compound & symmetry & system & theory & density of states within about 0.4 eV of the Fermi level [states/eV per atom] \\
\hline
Ni2Si3 & P63/mmc & neutral Ni vacancy, 40-atom cell & r2SCAN & 0.273 \\